First-principles data

With B3LYP-D4/C-PCM with 12 explicit outer waters, we obtain for aqueous [NbO(C2H3O2)(OH)3(H2O)]⁻ (octahedral, singlet, ligand bound by 1 carboxyl O; ligand, in any protonation state: acetate) an average Nb–O bond distance for coordinated carboxy groups of 2.105 angstrom, an average niobium–oxo bond length of 1.755 angstrom, a mean Nb–OH bond distance of 1.989 angstrom, a mean bond length ⟨Nb–O$_w$⟩ of 2.465 angstrom, a number of H-bonds donated to outer-shell waters of 4 and a hydrogen-bond number N$_{HB}$ (donor: outer waters, acceptor: solute) of 7. With LC-ωPBE-D3(BJ)/SMD//B3LYP-D4, we obtain for aqueous Ga-O scission with HCl as the etching species (Ga(OH)F(H$_2$O)-OGa(OH)$_2$(H$_2$O) cluster for Ga$_2$O$_3$) (3 additional explicit water molecules, 1 M preassociated etchant, incoming ligand binds to the metal first) (remark: this method missed its lab check; the change with temperature is unreliable; the metal has fewer neighbors than in many solids, so may react far more easily than its film; the metal may hold too few waters; ωB97M-V's barriers on metals are below measured ones; forms with a further bridge, which can be much lower, were left out) a per-bond log10 TST rate (rate in s⁻¹) for 1 M preassociated etchant at T = 80 °C of 6.1.